Calculated properties

* La4C2Cl5 [Immm], r2SCAN structure, axes a < b < c: r²SCAN + SOC + Boltzmann transport with a constant relaxation time (remark: the same calculation in r2SCAN missed its lab check on Hall coefficients for a constant mean free path; without dispersion, so weakly bound layers or chains may lie too far apart; a component's sign depends on the scattering that is assumed; may not be converged; so anisotropic that a polycrystal's value can lie far from the mean; numerically unsure, as it hardly conducts in one direction) low-field ordinary Hall constant at 295 K for a field applied along the a direction (positive if hole-like) -35.5 ×10⁻¹⁰ m³/C, initial slope dρ_H/dB of the ordinary Hall resistivity for B ∥ b at 295 K (negative if electron-like) -22.0 ×10⁻¹⁰ m³/C, low-field ordinary Hall coefficient R_H at 295 K for B ∥ c -20.5 ×10⁻¹⁰ m³/C, directionally averaged low-field Hall coefficient R_0 at T = 295 K -26.0 ×10⁻¹⁰ m³/C
* clean molybdenum (110) surface, reaction Mo(cht)(CO)3 → Mo(cht)(CO)2* + CO* (Mo(cht)(CO)3 = tricarbonyl(cycloheptatriene)molybdenum) at a full inhibitor layer of aniline (bound by aniline → C6H6N* + ½ H2; 2.6 per nm²), 1.54 nm² cell: optB88-vdW//r²SCAN+rVV10 (remark: not checked against measurements; a higher saddle may lie on the way; from a constrained structure, not a true saddle; its electronic state is in doubt) activation barrier from the adsorbed state 2.10 eV